DFT results

Task: estimate the HSE06 hybrid DFT result for Br at a substitutional site (Br<sub>Ge</sub>) (site 1 of 2) in ST12 Ge (1 in 48).
Answer: calculated largest gap near E<sub>F</sub> 0.257 eV and calculated HOMO-LUMO energy gap ΔE<sub>HL</sub> 0.000 eV

Task: estimate the revPBE0 result for Cd substituting for Na in NaMgSb [P4/nmm] (6.25% Cd) (remark: doubtful).
Answer: calculated largest gap near E<sub>F</sub> 0.640 eV, calculated HOMO-LUMO energy gap ΔE<sub>HL</sub> 0.640 eV and total magnetic moment per cell 1 μ_B

Q: What does HSE06 hybrid DFT give for a S atom occupying a Bi lattice site (S<sub>Bi</sub>) in Ba<sub>2</sub>SrNBi [P2/m] (1 in 6)?
A: The calculated largest gap near E<sub>F</sub> is 0.596 eV and the calculated HOMO-LUMO energy gap ΔE<sub>HL</sub> is 0.000 eV.

Q: What does HSE06 hybrid DFT give for a H atom occupying a F lattice site (H<sub>F</sub>) (next to 2 Ni and 1 Zn) in SrNi<sub>2</sub>ZnF<sub>8</sub> [Cmmm] (1 in 32) (remark: doubtful: two programs disagree under PBEsol)?
A: The calculated largest gap near E<sub>F</sub> is 4.990 eV and the calculated HOMO-LUMO energy gap ΔE<sub>HL</sub> is 4.990 eV.